r2SCAN gives FeCoSi2 [Cm] an occupation n_3d per Fe atom of 7.2, a centroid of the occupied Fe 3d PDOS (EF = 0) of -2.04 eV, an occupation n_3d per Co atom of 8.0, a centroid of the occupied Co 3d PDOS (EF = 0) of -2.38 eV, an occupation n_3p per Si atom of 2.8 and a centroid of the occupied Si 3p PDOS (EF = 0) of -5.40 eV. r2SCAN gives AcMgOsO6 [P312] an occupation n_2p per O atom of 4.8 and an occupied O 2p band center relative to the valence band maximum of -3.70 eV.